- Cs2AgScCl6 (space group Fm-3m, No. 225): r2SCAN+rVV10 shifted to the HSE06 gap onset of direct absorption at 10 per μm 5.00 eV, direct absorption at 589 nm 0.00 per μm, efficiency of an ideal solar cell 0.5 μm thick by direct absorption 0.0 %
- CoNi14Cu (space group Amm2, No. 38): DFT-r2SCAN formation energy 0.0 eV/atom
- Mg2MnTaN4 (space group P2/m, No. 10): DFT-r2SCAN mean interband ε2 from 800 to 2500 nm 3.1
- AcFeHfO5 (space group C2/c, No. 15): r2SCAN+U mean Bader basin volume (Fe) 9.8 Å³, mean Bader basin volume (Ac) 22.0 Å³, mean Bader basin volume (Hf) 9.9 Å³, mean Bader basin volume (O) 15.1 Å³
- C16H20Cl2FeMnN6O2 (space group P-1, No. 2): r2SCAN+rVV10 shifted to the HSE06 gap refractive index at long wavelengths 1.71, electronic permittivity 2.92, refractive index at 589 nm 1.73, birefringence at long wavelengths 0.143, birefringence at 589 nm 0.156, Abbe number 47
- β-AuSe (space group C2/m): r2SCAN+rVV10 permittivity at 633 nm (ε1) 7.6, permittivity at 633 nm (ε2) 21
- PaSn2Se4 (space group Pbam, No. 55): r2SCAN+rVV10 magnetic moment 0.0 μB/atom
- TaCoZn2 (space group P4mm, No. 99): DFT-r2SCAN formation energy -0.1 eV/atom
- Y6MgSe8 (space group Fm-3m): r2SCAN+rVV10 wavelength (dip in reflectance) 500 nm, reflectance (dip in reflectance) 6 %
- Ho2Rh3Sn5 (space group Cmc21, No. 36): DFT-r2SCAN nearest neighbours (Rh–Sn) 2.61 Å, nearest neighbours (Ho–Rh) 2.82 Å, nearest neighbours (Ho–Sn) 3.12 Å
- NaFe(SO4)F·2H2O (space group P21/m, No. 11): r2SCAN+U shifted to the HSE06 gap onset of direct absorption at 1 per μm 6.15 eV, theoretical onset above band gap 1.85 eV, onset of direct absorption at 10 per μm 6.94 eV, direct absorption at 589 nm 0.00 per μm, efficiency of an ideal solar cell 0.5 μm thick by direct absorption 0.0 %
- Na2GaAlTe4 (space group I-4): r2SCAN+rVV10 volume 33 Å³/atom
- C12H9ClN4Pt (space group C2/c, No. 15): r2SCAN+rVV10 hole mass (at 5° from c) 18 m_e, hole mass (at 5° from the normal to the bc plane) 30 m_e
- RbLi2AsS4 (space group I-42m): DFT-r2SCAN formation energy -1.0 eV/atom
- Cs2KErF6 (space group I4/m, No. 87): DFT-r2SCAN distance to the next valence band 0.00 eV
- Ta2VRu5 (space group Pbam, No. 55): DFT-r2SCAN mean interband ε2 from 800 to 2500 nm 42
- Al5O8 (space group P63mc, No. 186): DFT-HSE06 theoretical gap of one spin 7.56 eV
- SrCrN2 (space group P21/c): DFT-r2SCAN bulk over shear modulus 3.30, longitudinal sound speed 5.25 km/s, transverse sound speed 2.44 km/s, mean sound speed 2.75 km/s, Debye temperature 333 K, minimum lattice thermal conductivity 0.93 W/(m K)
- Bi2Cu5B4O14 (space group P-1): r2SCAN+U formation energy -1.7 eV/atom
- Sm2Cu(SO4)2(TeO3)2 (space group P-1, No. 2): r2SCAN+U net moment without 4f moments 0.00 μB per formula unit
- ScNi12 (space group I4/mmm, No. 139): DFT-r2SCAN magnetic moment 0.5 μB/atom
- CoAl2Br8 (space group C2/m, No. 12): r2SCAN+U+rVV10 mean Bader charge (Co) 1.14 e, mean Bader charge (Al) 2.36 e, mean Bader charge (Br) -0.73 e
- Na2YRhO4 (space group P2/m): r2SCAN shifted to the HSE06 gap onset of direct absorption at 1 per μm 3.26 eV, theoretical onset above band gap 0.36 eV, onset of direct absorption at 10 per μm 3.97 eV, direct absorption at 589 nm 0.00 per μm, efficiency of an ideal solar cell 0.5 μm thick by direct absorption 2.1 %
- Ti6Ga2P (space group P-62m): DFT-r2SCAN elastic constant (C11) 251 GPa, elastic constant (C12) 77.9 GPa, elastic constant (C13) 98.4 GPa, elastic constant (C33) 203 GPa, elastic constant (C44) 95.8 GPa
- Rb2CrCl2F4 (space group I4/mmm, No. 139): r2SCAN+U distance to the next valence band of its spin 0.00 eV
- CsAsF4 (space group P21): r2SCAN shifted to the HSE06 gap onset of direct absorption at 1 per μm 6.24 eV, theoretical onset above band gap 0.01 eV, onset of direct absorption at 10 per μm 6.27 eV, direct absorption at 589 nm 0.00 per μm, efficiency of an ideal solar cell 0.5 μm thick by direct absorption 0.0 %
- K2NaTlO3 (space group P21/c, No. 14): r2SCAN shifted to the HSE06 gap refractive index at 589 nm (at 30° from a) 1.90, refractive index at 589 nm (along b) 1.96, refractive index at 589 nm (at 36° from c) 2.00
- Ca2ZnAl7 (space group P-4m2, No. 115): DFT-r2SCAN absorption of a small sphere in water (400 to 700 nm) 7.9 μm²/μm³, absorption of a small sphere in water (700 to 1350 nm) 4.7 μm²/μm³
- KLiOsBr6 (space group P-31c, No. 163): r2SCAN+rVV10 sizes of spin moments (with spin-orbit coupling, Os) 1.14 μB, net spin moment (with spin-orbit coupling) 1.84 μB per formula unit
- Pd4Au5Bi (space group C2/m): DFT-r2SCAN states at the Fermi level 0.31 per eV per atom
- C15 HfZn2 (space group Fd-3m): DFT-r2SCAN magnetisation 0.25 T, spin polarisation at Fermi level -5 %
- La6ZrO12 (space group R-3, No. 148): DFT-r2SCAN mean Bader basin volume (La) 18.7 Å³, mean Bader basin volume (Zr) 10.7 Å³, mean Bader basin volume (O) 15.6 Å³